Q: What does DFT (PBE) give for Pb3Si5 (Pmm2)?
A: The density of states within about 0.2 eV of the Fermi level is 0.230 states/eV per atom.

Q: What does RPBE give for W6PtAl (Pm-3)?
A: The density of states within about 0.2 eV of the Fermi level is 0.432 states/eV per atom.

Q: What does DFT (PBE) give for ordered In0.8Ga0.2As0.2Sb0.8 (R3m)?
A: The density of states within about 0.2 eV of the Fermi level is 0.042 states/eV per atom.

Task: estimate the PBE+D3(BJ) result for MoTaSe4 (P-6m2).
Answer: density of states within about 0.2 eV of the Fermi level 0.439 states/eV per atom, Drude plasma energy (mean over directions) 2.007 eV, Drude plasma energy (in the basal plane) 2.400 eV, Drude plasma energy (along c) 0.750 eV, resistivity times mean free path, ρλ (mean over directions) 31.83 10⁻¹⁶ Ω m² and resistivity times mean free path, ρλ (in the basal plane) 22.16 10⁻¹⁶ Ω m²

Task: estimate the r2SCAN meta-GGA result for NiRuGeSi (Pm) (remark: doubtful).
Answer: density of states within about 0.2 eV of the Fermi level 0.207 states/eV per atom

Task: estimate the r2SCAN meta-GGA result for CrW2Ta2Zr (C2/m).
Answer: density of states within about 0.2 eV of the Fermi level 0.453 states/eV per atom

Q: What does DFT-LDA give for metallic silver (Ag) (Fm-3m)?
A: The density of states within about 0.2 eV of the Fermi level is 0.263 states/eV per atom and the mean Fermi velocity is 14.16 10⁵ m/s.

Task: estimate the rSCAN result for HgSnS2 (P4mm) (remark: doubtful).
Answer: density of states within about 0.2 eV of the Fermi level 0.181 states/eV per atom